According to PET-OMat-S+D3(BJ) (machine-learned potential), Sc4InN5 [C2/m] (-1.6% uniaxial strain along [001]) has an energy relative to the unstrained cell of 3.135 meV/atom and a uniaxial stress, positive in tension of -5.472 GPa.
At the DFT (LDA) level, Y3InN4 [R-3m] (-0.8% uniaxial strain along [0001]) shows an energy relative to the unstrained cell of 0.849 meV/atom and a uniaxial stress, positive in tension of -2.397 GPa.
At the SevenNet-l3i5 (machine-learned potential) level, cubic O₃W (+0.8% strain applied along the [001] axis) shows an energy relative to the unstrained cell of 1.635 meV/atom and a uniaxial stress, positive in tension of 4.487 GPa.
According to DFT-PBE, MgGeN2 [P3m1] (+1% biaxial strain in the (0001) plane, other dimensions held) has an energy relative to the unstrained cell of 2.040 meV/atom and a mean in-plane stress, positive in tension of 3.112 GPa.
According to MACE-MPA-0+D3(BJ) (machine-learned potential), a sheet of WMoS4 (-0.5% biaxial strain in its plane) has an energy relative to the unstrained cell of 0.923 meV/atom and a mean in-plane stress, positive in tension of -1.025 N/m.
At the PET-MAD-S 1.6 (machine-learned potential) level, C₃Mo₂SiZr₂ [P6₃mc] ([0001] axis strained by -3%, remaining dimensions unchanged) shows an energy relative to the unstrained cell of 10.53 meV/atom and a uniaxial stress, positive in tension of -9.022 GPa.
At the DFT-PBEsol level, In3AlN4 [Pm] (+3% biaxial strain in the (001) plane, other dimensions held) shows an energy relative to the unstrained cell of 24.77 meV/atom and a mean in-plane stress, positive in tension of 9.024 GPa.
At the PET-MAD-S 1.6 (machine-learned potential) level, C [Fd-3m] (+0.5% biaxial strain in the (001) plane) shows an energy relative to the unstrained cell of 0.871 meV/atom and a mean in-plane stress, positive in tension of 5.145 GPa.
According to DFT-PBEsol, ordered InAs₀.₈Sb₀.₂ [I-4m2] (+2.25% shear, axes [100] and [001]) has an energy relative to the unstrained cell of 1.476 meV/atom and a shear stress of 0.719 GPa.
According to DFT-r2SCAN, AlNbO₈Zr₂ [I-4] (-1% strain applied along the [001] axis) has an energy relative to the unstrained cell of 1.101 meV/atom and a uniaxial stress, positive in tension of -3.029 GPa.
According to Stillinger-Weber (force field), Cd4S2SeTe [Cm] (-1.5% uniaxial strain along [010]) has an energy relative to the unstrained cell of 1.514 meV/atom and a uniaxial stress, positive in tension of -1.184 GPa.
According to PET-OMAD-S (machine-learned potential), TlSe-type InTe (+4.5% shear, axes [100] and [001]) has an energy relative to the unstrained cell of 2.807 meV/atom and a shear stress of 0.633 GPa.
At the DFT-PBE level, rocksalt ClRb ((001) plane strained biaxially by +3%) shows an energy relative to the unstrained cell of 6.474 meV/atom and a mean in-plane stress, positive in tension of 0.840 GPa.
At the PET-MAD-S 1.6 (machine-learned potential) level, AsK₃Li₃P [R3m] (under biaxial strain of +1.6% in the (0001) plane, other dimensions fixed) shows an energy relative to the unstrained cell of 1.859 meV/atom and a mean in-plane stress, positive in tension of 0.653 GPa.
At the DFT-PBEsol level, In₂O₅P [P-1] (under biaxial strain of -1.5% in the (001) plane, other dimensions fixed) shows an energy relative to the unstrained cell of 5.187 meV/atom and a mean in-plane stress, positive in tension of -4.032 GPa.
According to GFN1-xTB (tight binding), ordered Ge₀.₂₅Si₀.₇₅ [Cm] ((001) plane strained biaxially by -1%) has an energy relative to the unstrained cell of 2.459 meV/atom and a mean in-plane stress, positive in tension of -1.776 GPa.
According to PET-OMAD-S (machine-learned potential), Ba₂LaNbO₆ [C2/m] (under biaxial strain of -3.6% in the (001) plane, other dimensions fixed) has an energy relative to the unstrained cell of 33.55 meV/atom and a mean in-plane stress, positive in tension of -10.00 GPa.
According to MACE-MPA-0 (machine-learned potential), AlIn₅P₆ [Cm] (-3% strain applied along the [001] axis) has an energy relative to the unstrained cell of 6.550 meV/atom and a uniaxial stress, positive in tension of -2.760 GPa.
At the SevenNet-0 (machine-learned potential) level, NbO₄V [Cmmm] ([100] axis strained by -3.6%, remaining dimensions unchanged) shows an energy relative to the unstrained cell of 21.45 meV/atom and a uniaxial stress, positive in tension of -16.81 GPa.
At the PET-MAD-S 1.6 (machine-learned potential) level, WVC2 [Pmm2] (-2.25% biaxial strain in the (100) plane, other dimensions held) shows an energy relative to the unstrained cell of 21.96 meV/atom and a mean in-plane stress, positive in tension of -16.43 GPa.
According to DFT-r2SCAN, skutterudite IrSb₃ (-0.8% strain applied along the [111] axis) has an energy relative to the unstrained cell of 0.776 meV/atom and a uniaxial stress, positive in tension of -1.225 GPa.
According to SevenNet-l3i5+D3(BJ) (machine-learned potential), As₄GeSiSn [P2] ((001) plane strained biaxially by -1.5%) has an energy relative to the unstrained cell of 2.468 meV/atom and a mean in-plane stress, positive in tension of -1.106 GPa.
According to MACE-MPA-0 (machine-learned potential), cubic F₂Pb (+4.5% shear, axes [110] and [001]) has an energy relative to the unstrained cell of 2.502 meV/atom and a shear stress of 0.980 GPa.
According to PET-OMat-S (machine-learned potential), In₅Sn [C2/m] ((010) plane strained biaxially by -1.5%) (remark: doubtful: it relaxed to a cell whose proportions differ from the given one's by over 8%) has an energy relative to the unstrained cell of 2.240 meV/atom and a mean in-plane stress, positive in tension of -0.839 GPa.